Calculated properties

We ran r²SCAN on N interstitial at the C-core 30° basal Shockley partial dislocation in silicon carbide (P6₃mc) (4H polytype, Burgers vector 1/3⟨1-100⟩, line along ⟨11-20⟩, glide plane (0001), core structure: glide set, with its core atoms paired along the line, one defect per 12.3 Å of line) and found that its nearest-neighbor distance of N in bulk, q = 0 is 1.38 Å, its Löwdin charge of N in the bulk, charge state 0 is -0.73 e, its Hirshfeld μ(N), bulk site, charge state 0 is 0.10 μB and its ΔV_rel (bulk, q = 0) is 11.5 Å3. When an H atom (neighbours Zn at 1.68 Å (which has 4 O), Zn at 1.73 Å (3 O); nearest O at 2.60 and 2.70 Å) at an O vacancy holding two H (charge 0; as two H on metals; the missing O was bonded to 2 In and 2 Zn; nearest metals In at 2.1 Å, Zn at 2.2 Å, Zn at 2.4 Å, In at 2.8 Å and Zn at 3.0 Å) in amorphous In-Zn oxide (In:Zn = 1:2) is calculated with HSE06 on r²SCAN geometries (remark: such values missed their lab check, which had only other elements; a learned potential made the glass; includes a lasting rearrangement of the glass), the C_Q (e²qQ/h) of ²H is -0.041 MHz and the quadrupole asymmetry parameter η is 0.79. We ran r²SCAN on r²SCAN+rVV10 geometries on the adsorbed product of the step O-H* + (O)2BCl* → (O)3B* + HCl (earlier: BCl3 binds at O-H and loses Cl as HCl, then the grafted group loses Cl as HCl to another O-H) on α-Al₂O₃ (0001) (hydroxylated, bridging OH: 15.3 nm⁻²) (coverage 0.73 per nm²) (remark: the product may have lower forms) and found that its ΔE_vac relative to the adsorbate-free surface is 0.29 eV. When Ag_Si in beta-silicon nitride (charge -2, spin 1/2, about Cs symmetry, nucleus: Si with 4 N at 1.65 to 1.76 Å, 3.14 Å from the atom with the most spin, mean of 2 alike) is calculated with r²SCAN on HSE06 geometries (remark: the isotropic part lacks core polarization), the isotropic ²⁹Si hyperfine parameter A_iso is 3.12 MHz and the anisotropic ²⁹Si hyperfine constant b (A∥ = a + 2b) is -0.84 MHz. We ran r²SCAN on SrF2 (Fm-3m) (fluorite-type structure, in tension along [100], other stresses relaxed) and found that its small-strain Young's modulus is 101 GPa. We ran rev-vdW-DF2//r²SCAN+rVV10 on the removal of one surface atom as IrF4(g) on O-modified Ir(111) (0.25 ML O in fcc threefold hollows, 2×2) with 23.6 F per nm² adsorbed (1.02 nm² cell) (remark: not checked against measurements; a rebuilt layer, which a real surface needn't reach; an upper bound) and found that its E_removal (easiest site found, any ligands from the surface) is 0.86 eV. We ran r²SCAN+rVV10 on the etch step (*Ge)GeH2F + HF(g) → *GeH + GeH2F2(g) (HF breaking the last Ge-Ge back bond) on Ge(111), with one H on each top Ge atom (1.25 nm² cell) (remark: its k-points omit Γ, so the gap may be too wide) and found that its vacuum-aligned lowest unoccupied level of the product slab, free of gaseous products is -3.20 eV. When an O atom (bonded to 2 Ga at 1.83 to 1.88 Å) in amorphous 1:4:1 indium-gallium-zinc oxide (defect-free, quenched sample 7) is calculated with r²SCAN with semicore states (remark: such values missed their lab check; a learned potential made the glass), the ¹⁷O C_Q is 6.36 MHz. We ran r²SCAN on Oᵢ in alpha-calcium fluoride (in the lowest form on its migration path) (remark: a rival form or path lies close; not checked against measurements) and found that its minimum principal component of the elastic dipole tensor for q = 0 (positive = expansive) is 3.1 eV, its intermediate eigenvalue of the elastic dipole tensor in charge state 0 (positive for lattice expansion) is 5.8 eV and its elastic dipole tensor, max. principal value (q = 0, > 0 for expansion) is 5.8 eV. We ran harmonic transition-state theory on RPBE//rev-vdW-DF2 on the reaction RuCl(CO)* → RuCl* + CO* on Al/Ru-terminated RuAl(110) (remark: the barrier may be too low, as DFT didn't follow the whole path; an earlier saddle may be higher) and found that its log10 kf(200 °C) in s⁻¹ is 11.1, its log10 kf(300 °C) in s⁻¹ is 11.5, its log10 kf(400 °C) in s⁻¹ is 11.8 and its lg(k_rev/s⁻¹) at 300 °C, site-normalised, unit coverages is 5.0. We ran r²SCAN on HSE06 geometries on the S_Si–Niᵢ pair in diamond cubic silicon (charge +1, spin 1/2, about C1 symmetry, nucleus: Si with 4 Si at 2.35 to 2.36 Å, 4.64 Å from the atom with the most spin) (remark: the isotropic part lacks core polarization) and found that its isotropic ²⁹Si hyperfine parameter A_iso is -33.6 MHz and its anisotropic ²⁹Si hyperfine constant b (A∥ = a + 2b) is -2.65 MHz. When the reaction H2(g) + Cl* → H* + HCl(g) (exchange with a surface group; the molecule's H atom bonds to the surface group's Cl atom, and the rest of the molecule stays on the surface) at a surface Ga atom on otherwise clean (10-10)-oriented GaN surface (a neighbouring N bears H, 1.32 nm² cell) is calculated with r²SCAN+rVV10 (remark: not checked against measurements), the adsorption energy before reaction, E(adsorbed) − E(separated) is -0.19 eV and the overall reaction energy, from separated reactants to separated products is 1.24 eV.